RPBE//rev-vdW-DF2 run on SiF2(ads) → SiF(ads) + F(ads) on Ni-terminated δ-Ni2Si(100) (axes b < a < c) (remark: not checked against measurements) finished: energy of reaction with all species adsorbed separately = 0.38 eV
r²SCAN+rVV10//rev-vdW-DF2 run on CH3NH2* → CH3NH* + H* on Co/Si-terminated CoSi(100) (remark: not checked against measurements; the slab's lower magnetic state isn't used) finished: energy of reaction with all species adsorbed separately = 0.06 eV